Calculated properties

Ca₄Te₃S [Pm3̄m, No. 221] / revPBE / effective mass of electrons 0.35 m_0
TiMo2 [I4/mmm] / GGA-PBE (remark: without LO-TO splitting) / top zone-centre optical mode 258 1/cm
wurtzite BN / GFN1-xTB (tight binding) / theoretical band gap 9.66 eV [expt.: BN (h-BN, P63/mmc): band gap 5.97 eV (approximate)]
GaBNP [P3m1, No. 156], +1.5% biaxial strain in the (0001) plane / r²SCAN / theoretical band gap 0.68 eV